Compound & Case & Functional & Remark & Distance from Rh to its nearest atom [Å] \\
\hline
Rh interstitial in a-Al2O3 & charge +2, mean over cells' lowest sites & r2SCAN meta-GGA & this method missed its lab check; a learned potential made the glass & 2.00 \\